Computed values

Q: What does r2SCAN meta-GGA give for InAg2Sc8 (space group C2/m, monoclinic)?
A: The net magnetic moment is 0.00 μB/atom.

Task: estimate the r2SCAN+rVV10 result for InNaGeSe4 (space group I-4, tetragonal).
Answer: electrons per atom (filled shells, In 5s) 1.0, band centre from the valence band top (filled shells, In 5s) -5.47 eV, electrons per atom (filled shells, In 5p) 1.6, electrons per atom (filled shells, Ge 4s) 1.3, band centre from the valence band top (filled shells, Ge 4s) -9.03 eV and electrons per atom (filled shells, Ge 4p) 2.3